Computed values

With HSE06 on r2SCAN geometries, we obtain for an added copper atom in densified amorphous SiO₂ (in charge state +2, EF = (E_VBM + E_CBM)/2, averaged over the most favourable site per cell) (remark: not checked against measurements; the glass is a bond-switching model) an E_sol vs. isolated Cu atom of 0.74 eV.
Calculations on one Ar atom in amorphous SiN:H network in which H makes up 20% of the atoms (Si₄₄N₆₂H₂₆ cell) (most stable site in a single supercell, center 2.73 Å from the nearest unperturbed host atom, shortest guest–host distance d(Ar–H) = 2.73 Å) with r2SCAN+rVV10 (remark: not checked against measurements; the glass is a bond-switching model) yield a solution energy E_sol (gas-phase reference, negative = bound) of -0.32 eV and a zero-point energy (ZPE) contribution to the energy of solution of 0.01 eV.
Calculations on In replacing Al in NiAl (nickel monoaluminide) in No. 221 with optB86b-vdW on r2SCAN geometries (remark: not checked against measurements) yield a solution energy of In relative to bulk In and bulk Al of 1.56 eV.
Calculations on an excess K atom in non-crystalline Ti₄₂C₁₇N₄₁ (largest-void insertion with ionic relaxation, mean of the per-site values) with RPBE on r2SCAN geometries (remark: not checked against measurements; a learned potential made the glass) yield a solution energy with respect to elemental bulk K of 1.54 eV.